Computed values

Task: estimate the r2SCAN-D4//rev-vdW-DF2 result for gaseous Ta2Br10 in the saturated vapor over solid Ta2Br10 (molecular crystal, space group C2/m, 3 formula units per primitive cell) (remark: the same calculation in rev-vdW-DF2 missed its lab check on differences between like compounds; melting and decomposition are ignored).
Answer: mole fraction in the saturated vapor at a total pressure of 1 Torr 2.9e-05

Task: estimate the r2SCAN-D4//rev-vdW-DF2 result for gaseous RuC4O4 in the saturated vapor over solid Ru3(CO)12 (molecular solid, space group: P21/c, formula units per primitive cell: 4) (remark: the same calculation in rev-vdW-DF2 missed its lab check on differences between like compounds; melting and decomposition are ignored; this method overstates metal-organics' vapor pressures, on average over tenfold).
Answer: mole fraction in the saturated vapor at a total pressure of 1 Torr 8.8e-11

Task: estimate the rev-vdW-DF2 result for gaseous TiC6Cl2H14O2 in the saturated vapor over solid Ti2(OiPr)4Cl4 (molecular solid, space group: P21/c, formula units per primitive cell: 2) (remark: this method missed its lab check on differences between like compounds; melting and decomposition are ignored; this method overstates metal-organics' vapor pressures, on average over tenfold; a very soft mode may overstate the entropy and pressure; this functional's sublimation energies depend on the pseudopotentials).
Answer: mole fraction in the saturated vapor at a total pressure of 1 Torr 1